Calculated properties

Q: What does HSE06 hybrid DFT give for Ti₃Mo₂C₂N₃ (space group R3m, no. 160) (under an applied pressure of 5 GPa)?
A: The density of states N(E) averaged over approximately E_F ± 0.2 eV is 0.307 states/eV per atom.